First-principles data

a-SiO$_{2}$ surface at a coverage of 4.1 OH/nm², band of the Si-O stretch of OH bonded to Si (mixed with the motion of the slab's own bonds; 4 modes per cell) at the reacting site before the step O-H* + SiH3(NiPr2) → O-SiH3* + HNiPr2, 1.5 nm² cell
functional: GGA-PBEsol
remark: not checked against measurements; one small patch, and a learned potential made the glass
out-of-plane IR intensity per cell: 200 km/mol

Si(110) surface with all other sites capped by H, band of the symmetric Ga-C stretch of CH3 bonded to Ga (one mode per cell) at the reacting site after the step Ga(CH3)3(g) → Ga(CH3)2* + CH3* (at two bonded surface atoms (bare Si and bare Si)), 1.3 nm² cell
functional: GGA-PBEsol
remark: not checked against measurements; the product may have lower forms
out-of-plane IR intensity per cell: 12 km/mol

a-InGaZnO$_{4}$ surface at a coverage of 6.9 OH/nm², band of the Ga-O stretch of O bonded to Ga, In and Sn (mixed with the Sn-O stretch of O bonded to Ga, In and Sn; one mode per cell) at the reacting site before the step O-SnMe3* + H2O → O-SnMe2(OH)* + CH4 (earlier: SnMe4 binds at O-H and loses Me as CH4), 1.2 nm² cell
functional: GGA-PBEsol
remark: not checked against measurements; one small patch, and a learned potential made the glass; rough, from few k-points
integrated IR absorption intensity per cell, summed over both in-plane polarisations: 28 km/mol

β-Si3N4(0001) with 6.0 NH2 and 6.0 NH per nm², band of the bend of CH bonded to two C and Ru (mixed with the C-C stretch of CH bonded to two C and Ru; the 2nd highest in wavenumber of 4 such; one mode per cell) at the reacting site after the step N-H* + Ru(EtCp)(dmpd) → N-Ru(EtCp)* + Hdmpd (dmpd = 2,4-dimethylpentadienyl), 1.5 nm² cell
functional: GGA-PBEsol
remark: not checked against measurements; the product may have lower forms
out-of-plane IR intensity per cell: 0.2 km/mol